According to r2SCAN+rVV10, the (001) surface plane of anti-K2NiF4-type Ca₄Sb₂O (Ca termination above Sb) has a γ_surf of 0.6 J m-2.
At the r2SCAN meta-GGA level, the (001) surface plane of tetragonal TaRu in P4/mmm, No. 123 (half a layer of Ru termination above Ta) shows a γ_surf of 2.6 J m-2.
At the r2SCAN+rVV10 level, the (100) surface of Y4SnTe3 in I4/mmm (ending in Y4SnTe3 over Y4SnTe3) shows a γ_surf of 0.7 J m-2.
At the r2SCAN meta-GGA level, the (010) surface plane of orthorhombic EuAuIn₂ in Cmcm, No. 63 (Eu termination above 2 In) shows a γ_surf of 0.7 J m-2.